{"compound": "tellurium-doped HfO2 in the polar Pca2_1 phase, Te on 12.5% of cation sites", "system": "stress-free, one Hf28Te4O64 SQS, monodomain, 1 = long axis, 3 = polarization direction with fluorite as the nonpolar reference", "method": "HSE06", "remark": "not checked against measurements", "piezoelectric modulus d31 [pm/V]": -4.2, "piezoelectric modulus d32 [pm/V]": -0.9, "piezoelectric modulus d15 [pm/V]": -7.3, "piezoelectric modulus d24 [pm/V]": 6.0}
{"compound": "clean TiN (100) facet", "system": "butyl(dimethylamino)dimethylsilane adsorbed, 10 Pa gas pressure, 1.16 nm² cell", "method": "transition-state theory on rev-vdW-DF2//r²SCAN+rVV10", "remark": "not checked against measurements; crowded by its periodic images", "log10 θ_mol,eq (fractional, non-reactive) at 250 °C": -5.1}